{"formula": "Y2Se3", "sg": "R-3", "xc": "DFT (PBEsol)", "formation energy [eV per atom]": -1.87}